When Al5 As3 P2 [I-4m2] is calculated with PBEsol+D3(BJ), the calculated Eg^dir is 1.439 eV.

We ran HISS on A15 V3Co (+1% biaxial strain in the (110) plane) and found that its average DOS within approximately ±0.2 eV of the Fermi level is 0.259 states/eV per atom, its strain energy is 3.217 meV/atom and its half-trace of the in-plane stress tensor (compression negative) is 4.204 GPa.

We ran PBEsol on Mg1 Pb3 Se3 Te1 [Pmm2] and found that its enthalpy of formation is -0.61 eV/atom.

When niobium indium fluoride (NbInF3) [Pm-3m] is calculated with LDA, the min. optical phonon freq. at Γ (imag. as negative) is -43.32 cm⁻¹.

We ran PET-OMat-S (machine-learned potential) on InGaP2 [P3m1] and found that its enthalpy of formation is -0.29 eV/atom.

When tin telluride (Sn2Te3) [R-3m] (+1.2% biaxial strain in the (0001) plane) is calculated with r²SCAN+rVV10, the volume per atom is 32.1 Å³ per atom.

When CrRhNi2 [F222] (-1.2% biaxial strain in the (001) plane) is calculated with r2SCAN (remark: doubtful), the unit-cell edge length a is 5.047 angstrom, the cell parameter along the b axis is 5.049 angstrom, the c is 7.404 angstrom, the density is 9.586 g/cm3, the average nearest-neighbor distance is 2.524 angstrom and the shortest Cr–neighbor distance in the first coordination shell is 2.524 angstrom.

We ran LDA on BaRh3Cu2 intermetallic [P6/mmm] and found that its volume per atom is 16.4 Å³ per atom.

We ran PBEsol on indium scandium aluminum nitride (InScAl2N4) [I-4m2] and found that its volume per atom is 10.2 Å³ per atom.

We ran PBEsol on TaRu8 [I4/mmm] and found that its volume per atom is 13.8 Å³ per atom.

We ran r²SCAN+rVV10 on Mo1 S2 Se4 Ti2 [P3m1] and found that its density is 4.923 g/cm3, its average nearest-neighbor distance is 2.511 angstrom, its unit-cell edge length a is 3.368 angstrom, its c is 19.63 angstrom and its Ti-site bond length averaged over the 6 nearest neighbours is 2.539 angstrom.

When magnesium vanadium oxide (MgV5O12) [C2] (+1% uniaxial strain along [100]) is calculated with HSE12s, the calculated electronic band gap is 1.73 eV.

When Y2CoNi4Sn3 intermetallic [P-4m2] is calculated with PET-OMat-S (machine-learned potential), the c44 is 12.54 GPa, the Poisson's ratio from the Hill-averaged bulk and shear moduli is 0.435, the polycrystalline P-wave velocity is 3.958 km s⁻¹, the aggregate shear-wave velocity VS is 1.345 km s⁻¹ and the Debye characteristic temperature from elastic data is 173.3 K.

When potassium cadmium titanium oxide (K2CdTiO4) [I-4] (+1.12% shear strain between [001] and [110]) is calculated with evGW0@PBEsol, the calculated Eg^dir is 5.262 eV.

We ran PET-OMat-S+D3(BJ) (machine-learned potential) on C2H6N10O2 [P-1] and found that its min. optical phonon freq. at Γ (imag. as negative) is 63.57 cm⁻¹.

We ran vdW-DF3-opt1 on vacancy-ordered double perovskite Cs2PtCl6 (+0.8% uniaxial strain along [110]) (remark: doubtful) and found that its electron effective mass m* is 0.72 m₀.